Computed values

Q: What does r²SCAN+rVV10 give for the reaction AlEt3 → AlEt2* + Et* (AlEt3 = triethylaluminium) on bare Cu(111) slab (supercell area of 0.88 nm²) (remark: this method missed its lab check on barriers; crowded by its periodic images)?
A: The activation barrier from the adsorbed state is 0.14 eV and the ΔE_TS (vs. separated reactants) is -1.30 eV.

Q: What does ωB97M-V//r²SCAN+rVV10 give for the reaction O-H* + MoF6 → O-MoF5* + HF (with that O pulled off the surface in the product's settled form) on amorphous TiO₂ with 4.1×10¹⁴ OH/cm² (supercell area of 1.46 nm²) (remark: r2SCAN+rVV10 missed its lab check on barriers; a higher saddle may lie on the way; an unconfirmed saddle; one patch of a glass that a learned potential made)?
A: The activation barrier from the adsorbed state is 0.64 eV and the ΔE_TS (vs. separated reactants) is -0.33 eV.

Q: What does rev-vdW-DF2//r²SCAN+rVV10 give for the reaction C5HF6O2* + H2O → Hhfac + OH* at a full inhibitor layer of hexafluoroacetylacetone (enol) (bound by Hhfac + NH2* → C5HO2F6* + NH3; 1.7 per nm²) on amorphous Si₃N₄ film surface with NH₂ and NH site densities of 4.3 and 4.3 nm⁻², respectively (supercell area of 1.16 nm²) (remark: r2SCAN+rVV10 missed its lab check on layers' densities and losses; its edge-sharing tetrahedra may be unusually reactive; one patch of a glass that a learned potential made; the slab has a lower form)?
A: The activation barrier from the adsorbed state is 1.06 eV, the ΔE_TS (vs. separated reactants) is 0.77 eV, the final-state energy with products adsorbed, relative to reactants at infinite separation is -0.64 eV, the ΔE, separated reactants → separated products is 0.11 eV and the reaction energy for desorption of the gaseous product is 0.75 eV.

Q: What does r²SCAN+rVV10 give for the reaction Si-H* + MoOCl4 → Si-Cl* + MoHOCl3 on Si(100)-(2×1), with one H on each dimer atom (1.18 nm² cell) (remark: this method missed its lab check on barriers; an electron probably moves on adsorption)?
A: The activation barrier from the adsorbed state is 0.86 eV.

Task: estimate the r²SCAN+rVV10 result for the ligand transfer O* + SOCl2 → O-SOCl* + Cl*, which hands Cl to a top Mo atom (originally bonded to 6 O) on α-MoO₃ (010), clean surface (cell area 1.29 nm²) (remark: not checked against measurements; a lower path may exist; the slab may be too thin).
Answer: activation energy from the adsorbed state 1.82 eV, apparent activation barrier relative to the separated reactants 1.53 eV, reverse reaction barrier 0.35 eV and effective barrier, defined as the largest rise from any state to a later state 1.82 eV

Task: estimate the HSE06-D3(BJ)//r²SCAN+rVV10 result for the reaction HfCpCl3 → Hf(C5H5)Cl2* + Cl* (HfCpCl3 = trichloro(cyclopentadienyl)hafnium) on amorphous Ta2O5 with 4.7 OH per nm² (1.27 nm² cell) (remark: r2SCAN+rVV10 missed its lab check on barriers; includes a surface proton's move; one patch of a glass that a learned potential made; the saddle may be that of another motion; the slab has a lower form).
Answer: activation barrier from the adsorbed state 0.92 eV

Task: estimate the RPBE//r²SCAN+rVV10 result for the reaction SnCl4(g) + H* → SnCl3* + HCl(g) (exchange with a surface group; the two bonds swap partners) at a surface Ge atom on Ge(110) surface with H termination (surface supercell of 1.36 nm²) (remark: not checked against measurements).
Answer: activation energy from the adsorbed state 1.86 eV, relative energy of the transition state (zero = separated reactants) 2.06 eV, barrier for the back reaction of the adsorbed products 1.93 eV and ΔE‡_overall, largest rise from any state to a subsequent one, desorption step included 2.06 eV

Q: What does r²SCAN+rVV10 give for the etch step (*O)3GeF + HF(g) → (*O)2GeF2 + *OH (HF breaking the Ge-O back bond; Ge in place of the reacting Si atom) on α-cristobalite SiO₂ cut along the (101) plane and hydroxylated to 4.9 Q³ Si–OH groups per nm² (in-plane cell area of 1.63 nm²) (remark: this method missed its lab check on barriers; a lower path may exist)?
A: The activation energy from the adsorbed state is 1.28 eV, the transition state energy E_TS referenced to the free reactants is 0.60 eV and the E_a,rev is 0.85 eV.